ScCo2RuB (P4/mmm)
functional: r2SCAN meta-GGA
plasma energy: 2.71 eV
√⟨v_F²⟩: 3.05 ×10⁵ m/s
ρ_0 × λ: 23.0 ×10⁻¹⁶ Ω m²
ħω_p,min: 2.59 eV
maximum plasma energy ħω_p: 2.94 eV
resistivity scaling figure of merit ρλ for the best axis: 19.7 ×10⁻¹⁶ Ω m²

Li2GeMoN4 (I-4)
functional: r2SCAN meta-GGA
calculated bandgap energy: 2.0 eV

CrP2S7 (C2, #5)
functional: r2SCAN+rVV10
atomic volume: 24 Å³/atom

ordered Rb0.5K0.25Li0.25Br (Imma, #74)
functional: r2SCAN+rVV10
energy separation between the two highest valence bands: 0.00 eV